Computed values

With LAK with a full core hole on r2SCAN geometries, we obtain for an O atom (neighbours Zn at 1.90 Å (which has 4 O), In at 2.10 Å (5 O), In at 2.15 Å (6 O)) in indium zinc oxide (amorphous, 2 In per 1 Zn) (quenched structure 2, no defects, broadening of 1 eV, energy axis shifted so the ZnO peak matches experiment) (remark: not checked against measurements; a learned potential made the glass) an oxygen K-edge photoabsorption cross section at peak 1 of 2 of 1.05 Mb and an O K-edge absorption cross section at the 2nd of 2 peaks of 0.70 Mb. Calculations on the mean spectrum of 8 random O atoms in amorphous In-Ga oxide (In:Ga = 1:5) (defect-free, quenched sample 1, 1 eV broadening, energy scale calibrated to ZnO's measured peak) with LAK with a full core hole on r2SCAN geometries (remark: not checked against measurements; a learned potential made the glass) yield an oxygen K-edge photoabsorption cross section at peak 1 of 2 of 1.10 Mb and an O K-edge absorption cross section at the 2nd of 2 peaks of 0.69 Mb. With r2SCAN with a full core hole, we obtain for an O atom (neighbours Ga at 1.91 Å (which has 4 O), Zn at 2.02 Å (4 O), Zn at 2.07 Å (4 O), In at 2.21 Å (6 O)) in amorphous InGaZnO_x (In/Ga/Zn molar ratio 2/1/3) (quenched structure 3, no defects, broadening of 1 eV, energy axis shifted so the ZnO peak matches experiment) (remark: not checked against measurements; a learned potential made the glass) an oxygen K-edge photoabsorption cross section at peak 1 of 2 of 1.23 Mb and an O K-edge absorption cross section at the 2nd of 2 peaks of 1.02 Mb. With r2SCAN with a full core hole, we obtain for an O atom (neighbours Ga at 1.86 Å (which has 4 O), Ga at 1.87 Å (4 O), Ga at 1.90 Å (5 O)) in gallium zinc oxide (amorphous, 2 Ga per 1 Zn) (quenched structure 6, no defects, broadening of 1 eV, energy axis shifted so the ZnO peak matches experiment) (remark: not checked against measurements; a learned potential made the glass) an oxygen K-edge photoabsorption cross section at peak 1 of 2 of 1.26 Mb and an O K-edge absorption cross section at the 2nd of 2 peaks of 0.99 Mb. With r2SCAN with half a core hole, we obtain for the mean spectrum of 8 random O atoms in amorphous In-Ga oxide (In:Ga = 2:1) (defect-free, quenched sample 1, 1 eV broadening, energy scale calibrated to ZnO's measured peak) (remark: not checked against measurements; a learned potential made the glass) an oxygen K-edge photoabsorption cross section at peak 1 of 2 of 1.01 Mb and an O K-edge absorption cross section at the 2nd of 2 peaks of 0.42 Mb. Calculations on an O atom (neighbours In at 2.08 Å (which has 4 O), In at 2.11 Å (5 O), In at 2.17 Å (6 O)) in In2O3 in the amorphous phase (quenched structure 7, no defects, broadening of 1 eV, energy axis shifted so the ZnO peak matches experiment) with r2SCAN with a full core hole (remark: not checked against measurements; a learned potential made the glass) yield an oxygen K-edge photoabsorption cross section at peak 1 of 3 of 0.83 Mb, an O K-edge absorption cross section at the 2nd of 3 peaks of 0.85 Mb and an O K-edge NEXAFS cross section at the 3rd of 3 maxima of 0.32 Mb. With LAK with a full core hole on r2SCAN geometries, we obtain for an O atom (of a hydroxyl; neighbours Zn at 1.96 Å (which has 4 O), In at 2.13 Å (5 O); H at 0.966 Å; 0.97 Å from the defect) at interstitial H (charge +1; as a hydroxyl; nearest metals Zn at 2.5 Å, In at 2.7 Å, Ga at 3.2 Å, Ga at 3.4 Å and Zn at 3.5 Å) in low-density non-crystalline InGaZnO4 (mass density 5.24 g/cm³) (spectrum broadened by 1 eV, photon energies calibrated using the experimental ZnO peak) (remark: not checked against measurements; a learned potential made the glass) an oxygen K-edge photoabsorption cross section at peak 1 of 4 of 1.54 Mb, an O K-edge absorption cross section at the 2nd of 4 peaks of 0.68 Mb, an O K-edge NEXAFS cross section at the 3rd of 4 maxima of 0.47 Mb and a σ_peak (O K-edge, peak 4 of 4) of 0.53 Mb. With LAK with a full core hole on r2SCAN geometries, we obtain for an O atom (neighbours Ga at 1.82 Å (which has 4 O), In at 2.08 Å (6 O), In at 2.13 Å (5 O)) in amorphous In-Ga-Zn oxide (In:Ga:Zn = 3:1:1) (defect-free, quenched sample 6, 1 eV broadening, energy scale calibrated to ZnO's measured peak) (remark: not checked against measurements; a learned potential made the glass) an oxygen K-edge photoabsorption cross section at peak 1 of 4 of 1.17 Mb, an O K-edge absorption cross section at the 2nd of 4 peaks of 0.75 Mb, an O K-edge NEXAFS cross section at the 3rd of 4 maxima of 0.72 Mb and a σ_peak (O K-edge, peak 4 of 4) of 0.56 Mb. Calculations on an O atom (neighbours Ga at 1.96 Å (which has 5 O), In at 2.05 Å (5 O), In at 2.09 Å (6 O)) in amorphous InGaZnO_x (In/Ga/Zn molar ratio 2/3/1) (quenched structure 2, no defects, broadening of 1 eV, energy axis shifted so the ZnO peak matches experiment) with r2SCAN with half a core hole (remark: not checked against measurements; a learned potential made the glass) yield an oxygen K-edge photoabsorption cross section at peak 1 of 4 of 0.81 Mb, an O K-edge absorption cross section at the 2nd of 4 peaks of 1.01 Mb, an O K-edge NEXAFS cross section at the 3rd of 4 maxima of 0.97 Mb and a σ_peak (O K-edge, peak 4 of 4) of 0.47 Mb. Calculations on an O atom (neighbours Zn at 1.94 Å (which has 4 O), Zn at 2.02 Å (4 O), Zn at 2.10 Å (4 O), In at 2.11 Å (5 O)) in indium zinc oxide (amorphous, 1 In per 5 Zn) (quenched structure 3, no defects, broadening of 1 eV, energy axis shifted so the ZnO peak matches experiment) with r2SCAN with a full core hole (remark: not checked against measurements; a learned potential made the glass) yield an oxygen K-edge photoabsorption cross section at peak 1 of 4 of 0.70 Mb, an O K-edge absorption cross section at the 2nd of 4 peaks of 0.77 Mb, an O K-edge NEXAFS cross section at the 3rd of 4 maxima of 0.93 Mb and a σ_peak (O K-edge, peak 4 of 4) of 0.94 Mb. Calculations on an O atom (neighbours Ga at 1.80 Å (which has 4 O), Zn at 1.89 Å (4 O), Zn at 1.90 Å (4 O)) in gallium zinc oxide (amorphous, 1 Ga per 5 Zn) (quenched structure 3, no defects, broadening of 1 eV, energy axis shifted so the ZnO peak matches experiment) with r2SCAN with half a core hole (remark: not checked against measurements; a learned potential made the glass) yield an oxygen K-edge photoabsorption cross section at peak 1 of 2 of 1.52 Mb and an O K-edge absorption cross section at the 2nd of 2 peaks of 0.52 Mb. Calculations on an O atom (neighbours Zn at 1.97 Å (which has 4 O), In at 2.06 Å (4 O), Zn at 2.13 Å (4 O), In at 2.28 Å (6 O)) in indium zinc oxide (amorphous, 1 In per 2 Zn) (quenched structure 5, no defects, broadening of 1 eV, energy axis shifted so the ZnO peak matches experiment) with r2SCAN with half a core hole (remark: not checked against measurements; a learned potential made the glass) yield an oxygen K-edge photoabsorption cross section at peak 1 of 3 of 0.93 Mb, an O K-edge absorption cross section at the 2nd of 3 peaks of 0.96 Mb and an O K-edge NEXAFS cross section at the 3rd of 3 maxima of 0.70 Mb.